First-principles data

TiCo [Pm-3m]
functional: r2SCAN
density of states within about 0.4 eV of the Fermi energy: 0.647 states/eV per atom
spin polarisation of the electronic states near the Fermi level: 63.16 %
maximum spin magnetic moment on a single atom: 1.285 Bohr magnetons